Simulation summary

a Si dangling bond (backed by two C and one N) with P in place of the Si near the interface of nitrided SiO2 on 4H-SiC(11-20), 0.7 Å into the 4H-SiC from interface 1 / r²SCAN (remark: one site in one model; one charge is only metastable; the same calculation in HSE06 missed its lab check) / position of the +2/+1 charge transition level relative to the valence-band maximum of 4H-SiC: -0.54 eV / position of the 0/-1 charge transition level relative to the valence-band maximum of 4H-SiC: 3.60 eV / position of the 0/-2 charge transition level relative to the valence-band maximum of 4H-SiC: 3.43 eV / position of the -1/-2 charge transition level relative to the valence-band maximum of 4H-SiC: 3.25 eV
interstitial H near the interface of Al2O3 on 4H-SiC(0001), 3.8 Å into the amorphous Al2O3 from interface 2, the C face, (000-1), of 4H-SiC against Al2O3, bonded to 2 O at charge +1, bonded to 1 O at charge -1 / HSE (remark: one site in one model; includes a wider rearrangement of the stack; involves a charge that breaks a bond of the interface's own; the H stays a proton, with its electrons on the stack's own atoms; this method missed its lab check) / position of the +1/-1 charge transition level relative to the valence-band maximum of 4H-SiC: 0.96 eV / energy of the 4H-SiC CBM above the +1/-1 transition level: 2.17 eV / (+1/-1) charge transition level above the a-Al$_{2}$O$_{3}$ VBM: 3.06 eV / E$_{c}$ − E(+1/-1), amorphous Al$_{2}$O$_{3}$: 2.38 eV